Calculated properties

| Compound | Space group | experiment | Functional | Result |
|---|---|---|---|---|
| CoNiSi4 | R-3m, rhombohedral | - | DFT (PBEsol) | volume 12.6 Å³/atom |
| B2 CoFe | - | a = 2.85 Å (simple cubic), density 8.23 g/cm³ (wairauite, calculated from X-ray cell) | DFT (PBEsol) | lattice constant a 2.799 Å; density 8.692 g/cm³; mean distance to the nearest neighbour 2.424 Å |
| stannite-type Cu2HgSiTe4 | - | - | WC | volume 28.0 Å³/atom |
| KScTi2O6 | Amm2, orthorhombic | - | hybrid DFT (HSE06) | computed smallest direct gap 4.641 eV |